Compound & System & Functional & Remark & Result \\
\hline
gas-phase reaction Mg(iPr)2 → Mg(iPr) + iPr & - & PBE0-D3(BJ) & not checked against measurements & enthalpy of bond dissociation at 298 K 182.5 kJ mol⁻¹; ΔS$_{rxn}$ at 298 K and 1 bar 173 J/(mol K) \\
the gas-phase reaction Ti(NMe2)3(dmae) → Ti(NMe2)3 + dmae & dmae: 2-dimethylaminoethoxo & ωB97M(2)//PBE0-D3(BJ) & not checked against measurements & enthalpy of bond dissociation at 298 K 458.2 kJ mol⁻¹ \\